First-principles data

At the rev-vdW-DF2 level, a sheet of rhombohedral GeSe (R3m) (2 layers) (remark: doubtful) shows a mean spacing of the layers of 4.532 Å.
According to GGA-PBEsol, carbon replacing nitrogen (next to 3 Hf and 3 Nb) in trigonal HfTaNb$_2$N$_4$ (P3m1, trigonal) (1-in-16 replacement) has a substitution energy of 1.65 eV.
According to GGA-PBEsol, a neutral titanium-site vacancy (site 2 of 2) in monoclinic Ti$_3$WSi$_8$ (C2, monoclinic) (36 atoms per supercell, pure elements as reference) has a formation energy of 2.05 eV.
According to GGA-PBEsol, a neutral rhodium antisite on the gallium site in tetragonal Li$_2$RhGa (I$\bar{4}$m2, tetragonal) (-3% biaxial strain in the (001) plane, 32-atom supercell) has a density of states within about 0.4 eV of the Fermi level of 0.387 states/eV per atom.